Calculated properties

With PET-MAD-S 1.6 (machine-learned potential), we obtain for ZnPb2Sn3Te5Se (space group Cm) a softest optical mode frequency at q = 0 (negative if unstable) of 29.54 cm-1.

Calculations on Ag2MnSiSSe3 (space group Cm) with PBEsol yield a ρ_calc of 5.127 g/cc, a mean nearest-neighbour distance of 2.317 Å, a lattice parameter along the a axis of 7.864 Å, a b of 7.953 Å, a lattice parameter c of 7.069 Å and a β (conventional cell) of 123.7 deg.

Calculations on VFe8 (space group I4/mmm, tetragonal) (+1.5% biaxial strain in the (001) plane) with PBEsol (remark: doubtful) yield an average DOS within approximately ±0.2 eV of the Fermi level of 0.694 states/eV per atom, a spin polarisation near the Fermi level of 23.11 %, a maximum spin magnetic moment on a single atom of 2.216 μB, an E_strained − E_unstrained of 4.428 meV/atom and a mean biaxial stress (tension positive) of 4.458 GPa.

Calculations on Cs4Mg2Cd2Sb3P (space group Fmm2, orthorhombic) (at 1.5 GPa) with r2SCAN yield a hole eff. mass (directional harmonic avg.) of 0.444 mₑ.

With r2SCAN, we obtain for Co3Al2 (space group P4/mmm, tetragonal) a V/N of 11.3 A^3/atom.

Calculations on TiRu3Al5 (space group Imm2) (at 7.5 GPa) with r2SCAN yield an average DOS within approximately ±0.2 eV of the Fermi level of 0.384 states/eV per atom.

Calculations on Sr2Cr2O5 (space group Pmmm, orthorhombic) with sX-LDA yield a maximum spin magnetic moment on a single atom of 3.195 μB.

Calculations on Fe3Tl2B2 (space group Cmmm) with PBEsol yield a V/N of 12.7 A^3/atom.

With PBEsol, we obtain for Ta2Mo9 (space group C2/m, monoclinic) a V/N of 15.7 A^3/atom.

Calculations on Ba2ScBiSn2O9 (space group Cmmm, orthorhombic) with PBEsol yield an optical transition energy (median) of 6.313 eV and a hole eff. mass (directional harmonic avg.) of 1.369 mₑ.

Calculations on TiCo3Pd5 (space group Imm2) with SevenNet-l3i5 (machine-learned potential) (remark: without LO-TO splitting) yield a highest optical phonon frequency at Γ of 244 cm-1.

Calculations on NaLaZr2O6 (space group R3, rhombohedral) with HSE06 yield an electron effective mass of 1.69 mₑ.